Within MACE-MPA-0 (machine-learned potential), GaCo3Sc2Zr2 [P4mm, No. 99] (superlattice with a 2 + 2 repeat) is found to have a formation energy of -0.38 eV per atom.
Within DFT-r2SCAN, Sc2SeSF2 [P2_1/m, No. 11] (superlattice with a 2 + 2 repeat) is found to have a volume of 14.5 Å³ per atom.
Pb2Co3Ba [P6/mmm, No. 191] was studied in DFT-PBEsol, where its density equals 10.26 g/cm³, its mean distance to the nearest neighbour equals 2.735 Å, its lattice constant a equals 5.862 Å, its lattice constant c equals 3.962 Å and its mean distance from Co to its 8 nearest neighbours equals 2.768 Å.
Within PET-OMat-S (machine-learned potential), Ga7MgCaSr [Pmm2, No. 25] (superlattice with a 1 + 1 repeat) is found to have a shear modulus (Hill average) of 24.91 GPa, a Young's modulus (Hill average) of 63.42 GPa, a highest zone-centre vibration of the computed cell of 246.1 cm⁻¹, a Poisson's ratio (Hill average) of 0.273, a longitudinal speed of sound in a polycrystal of 4.036 km/s and a transverse speed of sound in a polycrystal of 2.256 km/s.
Within DFT (LDA), AuTi2 [I4/mmm, No. 139] is found to have a density of states within about 0.4 eV of the Fermi level of 0.820 states/eV per atom.
Within MACE-MPA-0 (machine-learned potential), FeCoGaGe [P4/mmm] (2 + 2 superlattice) is found to have a shear modulus (Hill average) of 62.80 GPa, a Young's modulus (Hill average) of 167.6 GPa, a Poisson's ratio (Hill average) of 0.334, a longitudinal speed of sound in a polycrystal of 5.320 km/s, a transverse speed of sound in a polycrystal of 2.654 km/s and an elastic Debye temperature of 387.5 K.
Within PET-MAD-S 1.6 (machine-learned potential), AuMg2Sr [Cmcm, No. 63] is found to have a bulk modulus of 38 GPa.
An atomically thin sheet of Sb2SSe2 was studied in DFT (LDA), where its calculated smallest direct gap equals 0.806 eV.
NaScS2 [P3m1] was studied in DFT-HSE06, where its median energy of the optical transitions equals 6.466 eV.
Pb2Sr [P-3m1, No. 164] was studied in DFT (LDA), where its volume equals 32.6 Å³ per atom.
Within PET-MAD-S 1.6 (machine-learned potential), Mg2SrP2 [I4/mmm, No. 139] is found to have a formation energy of -1.03 eV per atom.
Within BEEF-vdW, Hf2O [P-3m1, No. 164] is found to have a formation energy of -1.72 eV per atom.
Ba6SnGeO2 [P4/mmm] (1 + 1 superlattice) was studied in DFT-r2SCAN, where its volume equals 31.8 Å³ per atom.
Within MS-PBEl, YLuNi4Sb2 [P-3m1] (2 + 2 superlattice) is found to have a calculated band gap of 0.00 eV.
PbSeS [P4/mbm, No. 127] (superlattice with a 1 + 1 repeat) was studied in DFT-HSE06, where its calculated band gap equals 0.35 eV.
Within DFT-PBEsol, Al4RuOs [Pmc2_1, No. 26] (superlattice with a 1 + 1 repeat) is found to have a bulk modulus of 182 GPa.